Formula & Space group & Case & Method & Theoretical energy band gap [eV] \\
\hline
SnHfSi2O8 & P2/m & on the lattice of SnGeSi2O8 & DFT-r2SCAN & 2.80 \\